First-principles data

With AFQMC, we obtain for LiAl$_2$S$_3$I (space group Cm) an E$_{coh}$ per atom of 4.062 eV/atom.

Calculations on NaAlSe$_2$ (space group C2) (+1.2% uniaxial deformation along [010]) with DFT (PBEsol) yield a computed energy gap of 2.7 eV.